First-principles data

| Compound | System | Theory | Remark | Result |
|---|---|---|---|---|
| OH-terminated amorphous SiO2 (4.1 OH nm⁻²) | reaction O-H* + Ru(tmm)(CO)3 → O-Ru(CO)3(tmm·H)* (Ru(tmm)(CO)3 = tricarbonyl(trimethylenemethane)ruthenium) at a full inhibitor layer of 2,2,6,6-tetramethyl-3,5-heptanedione (enol) (bound by Hthd + OH* → C11H19O2* + H2O; 1.4 per nm²), cell footprint 1.45 nm² | optB88-vdW//r2SCAN+rVV10 | not checked against measurements; an unconfirmed saddle; one patch of a glass that a learned potential made; the reference layer relaxed to a lower form; the slab has a lower form | apparent barrier (transition state vs. separated reactants) 1.23 eV; transition-state energy relative to the adsorbed state 1.98 eV; shift of the transition-state energy by the inhibitor, inhibited less uninhibited surface, each at its best site 1.33 eV |
| bare (110) face of tungsten | reaction [O]* + HfCp(NMe2)3 → NMe2* + [O]Hf(C5H5)(NMe2)2 (HfCp(NMe2)3 = (cyclopentadienyl)tris(dimethylamido)hafnium) at a full inhibitor layer of butanoic acid (bound by nPrCOOH → C4H7O* + O* + ½ H2; 4.0 per nm²), cell footprint 1.48 nm² | optB88-vdW//r2SCAN+rVV10 | not checked against measurements; from a constrained structure, not a true saddle | apparent barrier (transition state vs. separated reactants) 2.88 eV; transition-state energy relative to the adsorbed state 4.21 eV |
| a-SiCN:H with 39 at.% H (modeled as Si36N22C28H54) | reaction Si-H + HCl → Si-Cl + H2 of one molecule with one Si-H bond, at one 1.5 Å bond picked for a low product, with the attacked Si bonded to 1 H, 1 N and 2 C, and the leaving H to 1 Si | r2SCAN+rVV10 | barely checked against measurements; the glass is a bond-switching model; probably about 0.2 eV too low, to judge by coupled cluster on molecules | reaction barrier measured from the free molecule and the empty glass 0.86 eV; transition-state energy above the molecule's lowest state beside the bond 1.24 eV |
| OH-terminated amorphous Al2O3 (7.2 OH nm⁻²) | reaction O-H* + B2H6 → O-B2H5* + H2, cell footprint 1.11 nm² | HSE06-D3(BJ)//r2SCAN+rVV10 | r2SCAN+rVV10 missed its lab check on barriers; a higher saddle may lie on the way; one patch of a glass that a learned potential made; other bonds change too; the slab has a lower form | apparent barrier (transition state vs. separated reactants) 0.34 eV |
| bare (0001) face of ruthenium | reaction HfCl4 → HfCl3* + Cl* at a full inhibitor layer of 1-hexyne (bound by BuCCH → C6H9* + ½ H2; 6.3 per nm²), less one molecule per cell,, cell footprint 1.57 nm² | optB88-vdW//r2SCAN+rVV10 | not checked against measurements; from a constrained structure, not a true saddle; the top may be a constrained point on the way into the layer | apparent barrier (transition state vs. separated reactants) 0.86 eV; transition-state energy relative to the adsorbed state 1.35 eV; shift of the transition-state energy by the inhibitor, inhibited less uninhibited surface, each at its best site 3.10 eV |
| β-Si3N4(0001) (surface groups per nm²: 6.0 Si-H, 6.0 NH) | reaction N-H* + RuO4 → N-RuO3(OH)*, cell footprint 1.50 nm² | HSE06-D3(BJ)//r2SCAN+rVV10 | r2SCAN+rVV10 missed its lab check on barriers | apparent barrier (transition state vs. separated reactants) 1.05 eV |
| bare TiN(100) surface | reaction [C6H3N3]H* + RuO4 → [C6H3N3]ORuO2(OH)* at a full inhibitor layer of benzotriazole (bound by benzotriazole → C6H4N3* + ½ H2; 5.0 per nm²), cell footprint 1.78 nm² | r2SCAN+rVV10 | not checked against measurements; from a constrained structure, not a true saddle; the true top may be higher | apparent barrier (transition state vs. separated reactants) -0.09 eV |
| bare (0001) face of cobalt | reaction Hf(NMe2)4 → Hf(NMe2)3* + NMe2* (Hf(NMe2)4 = tetrakis(dimethylamido)hafnium) at a full inhibitor layer of 3-hexyne (bound by hexyne → C6H9* + ½ H2; 3.4 per nm²), less one molecule per cell,, cell footprint 1.47 nm² | rev-vdW-DF2//r2SCAN+rVV10 | not checked against measurements; from a constrained structure, not a true saddle | apparent barrier (transition state vs. separated reactants) 1.46 eV; transition-state energy relative to the adsorbed state 2.17 eV |
| OH-terminated amorphous HfO2 (6.7 OH nm⁻²) | reaction [C4H9S]* + Hf(OtBu)4 → OtBu* + [C4H9S]Hf(OtBu)3 (Hf(OtBu)4 = tetrakis(tert-butoxo)hafnium) at a full inhibitor layer of butanethiol (bound by BuSH + OH* → C4H9S* + H2O; 3.3 per nm²), cell footprint 1.19 nm² | optB88-vdW//r2SCAN+rVV10 | not checked against measurements; from a constrained structure, not a true saddle; one patch of a glass that a learned potential made | apparent barrier (transition state vs. separated reactants) 0.45 eV |
| bare (110) face of molybdenum | reaction MoO2Cl2 → MoOCl2* + O* at a full inhibitor layer of N,N-dimethylaniline (bound by PhNMe2 → C8H10N* + ½ H2; 2.0 per nm²), cell footprint 1.54 nm² | optB88-vdW//r2SCAN+rVV10 | not checked against measurements; an unconfirmed saddle | apparent barrier (transition state vs. separated reactants) -2.20 eV; transition-state energy relative to the adsorbed state 0.54 eV; shift of the transition-state energy by the inhibitor, inhibited less uninhibited surface, each at its best site 2.43 eV |
| hydroxylated monoclinic ZrO2 (-111) surface with a bridging OH density of 4.5 nm⁻² | reaction O-H* + Mo(C6H6)2 → O-Mo(C6H6)(C6H6·H)*, cell footprint 1.33 nm² | rev-vdW-DF2//r2SCAN+rVV10 | r2SCAN+rVV10 missed its lab check on barriers; a lower path may exist; a structure isn't fully relaxed; from a constrained structure, not a true saddle | apparent barrier (transition state vs. separated reactants) 1.97 eV |